Computed values

Crystal	Symmetry	System	Theory	Calculated Eg [eV]
pyrite-type PdN2	-	-	PBEsol0	1.09
Y4ScSb5	I4/m	(100) surface, 19.1 Å film	HSE06	0.00
CdGe2O5	P-1	(100) surface, 9.7 Å film	HSEsol	3.35
tantalum chromium aluminum carbide (TaCrAlC)	-	slab cut parallel to the (10-10) plane, ca. 8 Å thick, in the ordered crystal's own setting, outermost Al sites occupied by Ti	HISS	0.00
niobium molybdenum germanide (Nb2MoGe6)	No. 21	(001) slab, 20.1 Å thick	LDA	0.00
(11-20) Nb4C2SiGe surface	No. 187	6.4 Å thick	HSE06	0.00
Mn-Pd-Al compound MnPd4Al5	No. 123	(110) slab, 8.5 Å thick	PBEsol	0.00
Zr6CO2	No. 162	-	vdW-DF3-opt1	0.00